Al₃S₄ (Cmmm)
functional: HSE06
remark: doubtful: it includes the strain energy of another functional's geometry
ΔHf: -1.0 eV atom⁻¹

MgLaPt₂Al₂ (P3̄m1)
functional: RPA@r2SCAN
ΔHf: -0.9 eV atom⁻¹

La₃Pd₄Pb₄ (Immm)
functional: r2SCAN+SOC
remark: doubtful: it includes the strain energy of another functional's geometry
ΔHf: -0.7 eV atom⁻¹

ScCu₂O₄ (I4₁/a)
functional: r²SCAN
ΔHf: -1.8 eV atom⁻¹

PbNS₃ (R3̄)
functional: r2SCAN+rVV10
ΔHf: 0.1 eV atom⁻¹

Ca₄ZnSn₂ (R3̄m)
functional: LDA
ΔHf: -0.6 eV atom⁻¹

FeCoPt₄Ni₄ (P4mm)
functional: HSE06
ΔHf: -0.3 eV atom⁻¹

V3WGe8 (Immm)
functional: PBEsol
ΔHf: -0.2 eV atom⁻¹

WMn2Ge (P4/mmm)
functional: RPA@PBEsol
remark: doubtful: it includes the strain energy of another functional's geometry
ΔHf: 0.0 eV atom⁻¹

PtCo₃Ga₄ (R3)
functional: PBEsol
ΔHf: -0.3 eV atom⁻¹

Zr₂Ni₃Si₄ (P3̄m1)
functional: r²SCAN
ΔHf: -0.4 eV atom⁻¹

Pt3Cu4 (R3m)
functional: optPBE-vdW
remark: doubtful: it includes the strain energy of another functional's geometry
ΔHf: -0.1 eV atom⁻¹

Mg2Hf7O16 (R-3)
functional: SOGGA
remark: doubtful: it includes the strain energy of another functional's geometry
ΔHf: -3.4 eV atom⁻¹

BaPbAs (P2₁/m)
functional: r²SCAN
ΔHf: -0.8 eV atom⁻¹

Ag₂ReCl₆ (Fm3̄m)
functional: SCAN
ΔHf: -0.6 eV atom⁻¹

Sr₃MnN₃ (P6₃/m), spins ferromagnetic
functional: PBEsol
ΔHf: -0.9 eV atom⁻¹